Simulation summary

Cd4HfGeO8 (space group C2/m) | SevenNet-l3i5 (machine-learned potential) (remark: without LO-TO splitting) | highest phonon wavenumber at q = 0 (without LO–TO splitting): 634 cm⁻¹
Rh2Pd (space group P-3m1) | r2SCAN meta-GGA | DOS near EF (about ±0.2 eV): 1.572 states/eV per atom | mean Fermi speed: 3.680 10⁵ m/s
6H-Ba4Ta2O9 (space group P63/m), +2.4% uniaxial strain along [1-100], other dimensions held | LC-ωPBE | computed Eg (direct): 10.96 eV
V3Ta2Al (space group P4/mmm) | DFT (PBEsol) | lowest q = 0 optical phonon frequency ν_opt (minus sign if imaginary): 90.85 cm⁻¹
Sr2Pd3MgBi4 (space group P-4m2) | SevenNet-0 (machine-learned potential) (remark: without LO-TO splitting) | highest phonon wavenumber at q = 0 (without LO–TO splitting): 225 cm⁻¹
CdAl4Sb4Se (space group R3m), +1.2% uniaxial strain along [11-20] | r2SCAN meta-GGA | effective mass of electrons: 0.15 mₑ
Sc2GeS4 (space group Fd-3m) | r2SCAN meta-GGA | average volume per atom: 23 Å³/atom
TaSn2S2Se4 (space group P3m1) | HSE06 hybrid DFT (remark: doubtful: it includes the strain energy of another functional's geometry) | ΔEf: -0.5 eV per atom
HfVCo2B6 (space group C2/m) | MACE-MPA-0 (machine-learned potential) | lowest q = 0 optical phonon frequency ν_opt (minus sign if imaginary): 118.0 cm⁻¹
ZnPbSn2O6 (space group R3) | PBEsol+D3(BJ) (remark: doubtful: it includes the strain energy of another functional's geometry) | ΔEf: -1.5 eV per atom
Fe2Pt3Al (space group Cmmm), no spin | r2SCAN meta-GGA (remark: doubtful: it includes the strain energy of another functional's geometry) | E − EFM (reference started ferromagnetic): 1530 meV per Fe atom
Al2Ti2O7 (space group Fd-3m) | HSE06 hybrid DFT | average volume per atom: 10 Å³/atom
RbK3I4 (space group Cmmm), on the lattice of RbTl3I4 | r2SCAN meta-GGA | G_Hill: 6.48 GPa | E_VRH: 16.66 GPa | polycrystalline Poisson's ratio ν (Hill average): 0.286 | aggregate compressional wave velocity VP: 2.582 km s⁻¹ | aggregate shear-wave velocity VS: 1.414 km s⁻¹
Hf3Zr3Ge2Si (space group P-62m) | r2SCAN meta-GGA | computed energy band gap: 0.0 eV
Ca2SnO4 (space group Pbam), +3% biaxial strain in the (001) plane | WC | computed Eg (direct): 2.704 eV; vs expt.: unstrained Ca2SnO4 (Pbam): band gap = 5.05 eV
MnAl6Sn2 (space group P-62m) | DFT (PBEsol) | net magnetic moment μ: 0.1 Bohr magnetons per atom